O atom loss from gaseous LaO(OH) to form La(OH) | B2GP-PLYP-D3(BJ)//ωB97X-D3(BJ) (remark: not checked against measurements) | bond dissociation energy at 0 K: 7.12 eV